Calculations on Te-site Sb (7-fold site) in KNaPtTe2 (potassium sodium platinum telluride) (Cmc2_1, no. 36) (1 in 12) with r2SCAN yield a net spin magnetisation per cell of 1 μB and a maximum spin magnetic moment on a single atom of 0.248 μB. With r²SCAN+rVV10, we obtain for Br substituting for O (3-fold site) in orthorhombic CuGeO3 (Pmma) (1 in 18) (remark: not the ground state) a net spin magnetisation per cell of 5 μB and a maximum spin magnetic moment on a single atom of 0.710 μB. Calculations on Al substituting for Ge (site 1 of 2) in YGe2NbO8 (I-4m2) (1 in 8) with TM yield a net spin magnetisation per cell of 0.964 μB and a maximum spin magnetic moment on a single atom of 0.042 μB. Calculations on Hg-site Au in Zn2HgS2Se (P3m1, no. 156) (1 in 4) with r²SCAN+D3(BJ)-ATM (remark: doubtful: the moment doesn't fit the electron count, so bands are partly filled on this k-mesh) yield a net spin magnetisation per cell of 0.777 μB and a maximum spin magnetic moment on a single atom of 0.179 μB. Calculations on Si-site Sb (site 2 of 2) in BeMgSi2P4 (I-4, no. 82) (1 in 10) with TASK yield a net spin magnetisation per cell of 0.989 μB and a maximum spin magnetic moment on a single atom of 0.102 μB. With PBEsol, we obtain for Zn substituting for Ga (site 1 of 3) in Ga3AlN3P (Pm) (1 in 12) (remark: doubtful) a net spin magnetisation per cell of 0.259 μB and a maximum spin magnetic moment on a single atom of 0.035 μB. With MS1, we obtain for a neutral H vacancy (site 1 of 2) in H3CuZnO3Cl (P21/m) (36-atom cell) a net spin magnetisation per cell of 3 μB and a maximum spin magnetic moment on a single atom of 0.698 μB. Calculations on a neutral Sc-on-Ga antisite in Sc-Co-Ga compound Sc3Co2Ga (P4/mmm, no. 123) (24-atom cell) with HSE06 (remark: doubtful) yield a net spin magnetisation per cell of 5.355 μB. Calculations on As substituting for Se (site 1 of 4) in W2CrSe4Te2 (P3m1) (1 in 16) with rVV10 (remark: doubtful) yield a net spin magnetisation per cell of 0.134 μB and a maximum spin magnetic moment on a single atom of 1.699 μB. Calculations on a neutral missing Ca atom in Ca3InN3 (calcium indium nitride) (P6_3/m, no. 176) (28-atom cell) with PBEsol (remark: doubtful: the cell isn't fully relaxed) yield a net spin magnetisation per cell of 2 μB and a maximum spin magnetic moment on a single atom of 0.507 μB. Calculations on a neutral Al vacancy (site 3 of 3) in ScAl2N3 (P-6m2) (48-atom cell) with r²SCAN+D3(BJ) (remark: doubtful: the moment doesn't fit the electron count, so bands are partly filled on this k-mesh) yield a net spin magnetisation per cell of 2.541 μB and a maximum spin magnetic moment on a single atom of 0.485 μB. Calculations on Zn substituting for Al (site 1 of 2) in RbAlS2 (C2) (12.5% Zn) with WC yield a net spin magnetisation per cell of 0.985 μB and a maximum spin magnetic moment on a single atom of 0.150 μB. With HSE06, we obtain for Zn substituting for Ga in Mo4GaSe8 (F-43m) (1 in 4) a net spin magnetisation per cell of 4.999 μB and a maximum spin magnetic moment on a single atom of 0.357 μB. With r2SCAN, we obtain for a neutral missing Li atom (site 1 of 2) in Cs2Li3GaO4 (cesium lithium gallium oxide) (Ibam, no. 72) (40-atom cell) a net spin magnetisation per cell of 1 μB and a maximum spin magnetic moment on a single atom of 0.107 μB. Calculations on a neutral missing Co atom in shandite-type Sn2Co3Se2 (28-atom cell) with HSE06 (remark: doubtful) yield a net spin magnetisation per cell of 14.98 μB. With r2SCAN, we obtain for In-site Pd in hexagonal InYO3 (P6_3cm, no. 185) (1 in 6) a net spin magnetisation per cell of 1 μB and a maximum spin magnetic moment on a single atom of 0.576 μB.